1. cubic diamond (C), C_i–B_C center, charge 0, spin 1/2, about Cs symmetry, nucleus: C with 3 C at 1.53 to 1.55 Å and 1 B at 1.57 Å, 2.29 Å from the atom with the most spin, mean of 2 alike: hybrid DFT (HSE06) A_iso(¹³C) 34.0 MHz, dipolar part of the ¹³C hyperfine interaction, (A∥ − A_iso)/2 3.88 MHz, spin density integrated over the atom's Voronoi cell 0.033 electrons, s-orbital spin population in the atom's PAW sphere 0.004 electrons, PAW-sphere p spin population of the atom 0.018 electrons
2. 4H-SiC (P63mc), interstitial Ta, 4H polytype, charge +2, spin 1/2, about Cs symmetry, nucleus: C with 3 Si at 1.84 to 1.93 Å and 1 Ta at 2.03 Å, 2.03 Å from the atom with the most spin: r²SCAN on HSE06 geometries (remark: in a test radical the isotropic part was over 25% off the all-electron value) A_iso(¹³C) -2.30 MHz, dipolar part of the ¹³C hyperfine interaction, (A∥ − A_iso)/2 9.69 MHz